We ran r2SCAN with HSE06 band edges on F replacing Se (F_Se) in Zn8TeSe7 in F-43m (24g (0.5, 0.25, 0.25), in the defect's most favourable growth limit) and found that its defect formation energy ΔHD,q (q = +1, EF = EV) is -0.14 eV and its defect formation energy ΔHD,q (q = -1, EF = EV) is 3.21 eV.
When Si on Al's site in InAl3Sb4 in P-43m (in the growth that favours it most) is calculated with r2SCAN+rVV10 with HSE06 band edges (remark: further charges may be stable), the defect formation energy ΔHD,q (q = +1, EF = EV) is 0.14 eV, the defect formation energy ΔHD,q (q = -1, EF = EV) is 2.98 eV and the defect formation energy ΔHD,q (q = -2, EF = EV) is 5.09 eV.
When a vacant Se site (Va_Se) in Ge2TeSe in Pm (at the chemical potential limit most favorable to the defect) is calculated with r2SCAN+rVV10 with HSE06 band edges, the defect formation energy ΔHD,q (q = +2, EF = EV) is 2.36 eV, the defect formation energy ΔHD,q (q = +1, EF = EV) is 2.28 eV and the defect formation energy ΔHD,q (q = 0, EF = EV) is 1.97 eV.
We ran r2SCAN+rVV10 with HSE06 band edges on F replacing S (F_S) in ZnCu2GeTe3S in Cm (at the chemical potential limit most favorable to the defect) and found that its defect formation energy ΔHD,q (q = -1, EF = EV) is 1.63 eV.
We ran r2SCAN+rVV10 with HSE06 band edges on Cr replacing Hf (Cr_Hf) in HfBa2Se2S2 in I4/mmm (at the chemical potential limit most favorable to the defect) (remark: further charges may be stable) and found that its defect formation energy ΔHD,q (q = +2, EF = EV) is 1.47 eV, its defect formation energy ΔHD,q (q = +1, EF = EV) is 0.81 eV, its defect formation energy ΔHD,q (q = 0, EF = EV) is 0.79 eV and its defect formation energy ΔHD,q (q = -1, EF = EV) is 1.14 eV.
We ran r2SCAN with HSE06 band edges on Pd in an interstitial position (Pd_i) in wurtzite aluminum nitride (at the chemical potential limit most favorable to the defect) and found that its defect formation energy ΔHD,q (q = -3, EF = EV) is 24.87 eV.
When K replacing Ba (K_Ba) in MoZnBa2O6 in Fm-3m (at the chemical potential limit most favorable to the defect) is calculated with r2SCAN with HSE06 band edges, the defect formation energy ΔHD,q (q = +1, EF = EV) is 1.43 eV, the defect formation energy ΔHD,q (q = 0, EF = EV) is 2.06 eV and the defect formation energy ΔHD,q (q = -1, EF = EV) is 2.75 eV.
We ran r2SCAN+rVV10 with HSE06 band edges on Li replacing Hg (Li_Hg) in CdHgTe2 in P-4m2 (at the chemical potential limit most favorable to the defect) and found that its defect formation energy ΔHD,q (q = +1, EF = EV) is 0.97 eV, its defect formation energy ΔHD,q (q = 0, EF = EV) is 0.64 eV and its defect formation energy ΔHD,q (q = -1, EF = EV) is 0.66 eV.
When a vacant O site (Va_O) in post-perovskite magnesium metagermanate (Wyckoff position 8f (0, 0.37, 0.56), at the chemical potential limit most favorable to the defect) is calculated with r2SCAN with HSE06 band edges (remark: further charges may be stable), the defect formation energy ΔHD,q (q = +2, EF = EV) is -3.94 eV, the defect formation energy ΔHD,q (q = +1, EF = EV) is -0.82 eV, the defect formation energy ΔHD,q (q = 0, EF = EV) is 2.05 eV, the defect formation energy ΔHD,q (q = -1, EF = EV) is 6.60 eV and the defect formation energy ΔHD,q (q = -2, EF = EV) is 11.13 eV.
We ran r2SCAN+rVV10 with HSE06 band edges on N replacing Se (N_Se) in Ba3P2Se8 in P21/c (4e position (0.12, 0.55, 0.15), grown under conditions most conducive to this defect) (remark: further charges may be stable) and found that its defect formation energy ΔHD,q (q = 0, EF = EV) is 2.63 eV and its defect formation energy ΔHD,q (q = -1, EF = EV) is 3.31 eV.
When F replacing Te (F_Te) in In2Cu2Te3S in C2 (lattice site 2a (0 0.76 0), growth environment most favourable for its incorporation) is calculated with r2SCAN+rVV10 with HSE06 band edges, the defect formation energy ΔHD,q (q = +1, EF = EV) is 0.92 eV and the defect formation energy ΔHD,q (q = -1, EF = EV) is 2.30 eV.
When Te vacancy in Ag2Ga2Te3Se in C2 (site 2a at 0 0.71 0, in the growth that favours it most) is calculated with r2SCAN+rVV10 with HSE06 band edges (remark: further charges may be stable), the defect formation energy ΔHD,q (q = +2, EF = EV) is 1.70 eV, the defect formation energy ΔHD,q (q = +1, EF = EV) is 2.45 eV, the defect formation energy ΔHD,q (q = 0, EF = EV) is 2.23 eV, the defect formation energy ΔHD,q (q = -1, EF = EV) is 2.97 eV and the defect formation energy ΔHD,q (q = -2, EF = EV) is 3.67 eV.